Calculated properties

Compound	Symmetry	Theory	Formation energy per atom [eV/atom]
V5Cr	P63/mmc	DFT (PBEsol)	0.06